tetragonal NbTi₂MoN₄ (P4/mmm, No. 123) was studied in PBEsol, where its formation energy equals -1.36 eV/atom. monoclinic Ga₂B₃N₃P₂ (Cm, No. 8) was studied in PBEsol (remark: doubtful: it includes the strain energy of another functional's geometry), where its formation energy equals -0.52 eV/atom. LaRu2BiO6 (R32) was studied in WC (remark: doubtful: it includes the strain energy of another functional's geometry), where its formation energy equals -1.56 eV/atom. Within AM05, WZrRuN3 (P-6) (remark: doubtful: it includes the strain energy of another functional's geometry) is found to have a formation energy of -0.25 eV/atom. monoclinic Pb₈SSe₃Te₄ (C2/m, No. 12) was studied in optB88-vdW, where its formation energy equals -0.54 eV/atom. Within PW91, hexagonal TiS (P6₃/mmc, No. 194) (remark: doubtful: it includes the strain energy of another functional's geometry) is found to have a formation energy of -1.47 eV/atom. Measurements on TiS (P63/mmc) find a formation enthalpy of -65 kcal/mol (298 K). Within LDA, orthorhombic TlCuO (Cmcm, No. 63) is found to have a formation energy of -0.55 eV/atom. orthorhombic Na₂CdSiO₄ (C222₁, No. 20) was studied in WC (remark: doubtful: it includes the strain energy of another functional's geometry), where its formation energy equals -2.03 eV/atom. Within PBE, orthorhombic Co₂Al₁₃Ge (Amm2, No. 38) is found to have a formation energy of -0.01 eV/atom. Within PBE, In3GaO6 (R32) (R32 order with 38% unlike pairs) is found to have a formation energy of -1.59 eV/atom. Within PET-OMat-S+D3(BJ) (machine-learned potential), In2AlGaSb3As (Amm2) is found to have a formation energy of -0.08 eV/atom. Within PBE+D3(BJ), YNbSe4 (P-6m2) is found to have a formation energy of -0.90 eV/atom. Within LDA, cubic Pb₂YNbO₆ (Fm3̄m, No. 225) is found to have a formation energy of -2.52 eV/atom. Within PET-OMAD-S (machine-learned potential), monoclinic Si₆Ge₅Sn (Cm, No. 8) is found to have a formation energy of 0.04 eV/atom. Within PBE+D3(BJ), Cd3S2Se (I-4m2) (remark: doubtful: it includes the strain energy of another functional's geometry) is found to have a formation energy of -0.64 eV/atom. Within LDA, tetragonal Sc₂O₂Se (I4/mmm, No. 139) is found to have a formation energy of -3.20 eV/atom.